Computed values

WC run on tetragonal Ca2TiMnO6 (space group P4/mmm, no. 123) (remark: not the ground state) finished: largest single-site spin moment (m_max) = 2.577 Bohr magnetons
DFT-r2SCAN run on hexagonal LaPtSb (space group P-6m2, no. 187) (remark: without LO-TO splitting) finished: highest optical phonon frequency at Γ = 184 cm-1
DFT-PBEsol run on YYbAl2O6 (space group P-3m1) (remark: without LO-TO splitting) finished: highest optical phonon frequency at Γ = 844 cm-1
HSE06@PBE run on tetragonal Sr2ZrSnO6 (space group P4/m, no. 83) finished: computed bandgap energy = 5.2 eV
DFT-PBEsol run on monoclinic ScAl6C2Te2 (space group Pm, no. 6), with the lattice vectors of ScRh6C2Te2 finished: D(E) averaged from about 0.4 eV below to about 0.4 eV above EF = 0.285 states/eV per atom
DFT (LDA) run on cubic HfZn3 (space group Pm-3m, no. 221) finished: elastic tensor component C44 = 100.3 GPa, Poisson's ratio (Voigt–Reuss–Hill average) = 0.300, polycrystalline longitudinal sound velocity = 4.520 km s⁻¹, polycrystalline transverse sound velocity = 2.414 km s⁻¹, Debye temperature derived from elastic moduli = 327.0 K
DFT-PBEsol run on orthorhombic YVB4 (space group Pmmm, no. 47) finished: heat of formation = -0.6 eV atom⁻¹
DFT (LDA) run on orthorhombic Ni6Li6Zn2SnGe (space group Fmm2, no. 42) finished: D(E) averaged from about 0.4 eV below to about 0.4 eV above EF = 0.557 states/eV per atom
DFT-PBEsol run on rock-salt InN (space group Fm-3m, no. 225) finished: arithmetic mean of the Voigt and Reuss shear moduli = 104.9 GPa, Hill Young's modulus EH = 263.3 GPa, elastic tensor component C11 = 288.0 GPa, elastic tensor component C12 = 124.9 GPa, elastic tensor component C44 = 124.1 GPa, Poisson's ratio (Voigt–Reuss–Hill average) = 0.255
DFT-PBE run on trigonal CaCdAlSi2 (space group P3m1, no. 156), with the lattice vectors of SrCdAlSi2 finished: average nearest-neighbour interatomic distance = 2.736 Å, avg. NN distance at the Ca site (6 neighbors) = 3.179 Å
DFT-HSE06 run on hexagonal ordered AlSe0.5S0.5 (space group P63mc, no. 186) finished: computed smallest direct gap = 3.135 eV
MACE-MPA-0 (machine-learned potential) run on monoclinic ordered Ta0.5Nb0.5C (space group C2/m, no. 12) finished: lowest Γ-point phonon frequency excluding acoustic modes (imaginary reported as negative) = 94.22 cm-1
DFT-PBEsol run on Pb2STe (space group C2/m) finished: minimum first-shell distance around S = 2.898 Å, d_max from S to its first coordination shell = 3.102 Å
MACE-MPA-0 (machine-learned potential) run on hexagonal FeZnO2 (space group P-6m2, no. 187) (remark: not the ground state; without LO-TO splitting) finished: highest optical phonon frequency at Γ = 375 cm-1
PET-OMat-S (machine-learned potential) run on tetragonal Hf2Ge2PI (space group P4mm, no. 99) finished: mean atomic volume = 20 Å³/atom
DFT-PBE run on orthorhombic GaAl2Sb2As (space group Imm2, no. 44) finished: arithmetic mean of the Voigt and Reuss shear moduli = 31.57 GPa, Hill Young's modulus EH = 78.79 GPa, Poisson's ratio (Voigt–Reuss–Hill average) = 0.248, empirical Vickers hardness estimate = 4.767 GPa, polycrystalline longitudinal sound velocity = 4.637 km s⁻¹
DFT-PBE run on ZrMoIr2Si2 (space group Pmc21) finished: D(E) averaged from about 0.4 eV below to about 0.4 eV above EF = 0.507 states/eV per atom
PBE+D3 run on fluorite-type Al2Cu (space group Fm-3m, no. 225), under 20 GPa pressure (remark: without LO-TO splitting) finished: highest optical phonon frequency at Γ = 372 cm-1
DFT-HSE06 run on rhombohedral GeMnO3 (space group R-3, no. 148) finished: computed bandgap energy = 1.0 eV
DFT-PBEsol run on rhombohedral AuCu6 (space group R-3m, no. 166), uniaxial strain ε = -1% along [0001] finished: length of lattice vector a = 2.639 Å, unit-cell parameter c = 42.96 Å, mass density = 11.12 g cm⁻³, average nearest-neighbour interatomic distance = 2.504 Å, minimum first-shell distance around Au = 2.639 Å, d_max from Au to its first coordination shell = 2.719 Å
DFT (LDA) run on orthorhombic CdMnZnS3 (space group Imm2, no. 44) (remark: not the ground state) finished: net magnetic moment μ = 0.8 μB/atom
DFT-PBEsol run on InAl2PAs2 (space group I-4m2), at 2 GPa (remark: doubtful) finished: one-third of the trace of the high-frequency dielectric tensor = 10.14, directionally averaged long-wavelength refractive index = 3.184
DFT-PBE run on GaS, sheet finished: length of lattice vector a = 3.624 Å, average nearest-neighbour interatomic distance = 2.358 Å, thickness between the outermost atoms = 4.645 Å, minimum first-shell distance around S = 2.358 Å, d_max from S to its first coordination shell = 2.358 Å
DFT-PBE run on CuSbBr4 (space group P2/m), at 4 GPa finished: mean atomic volume = 27 Å³/atom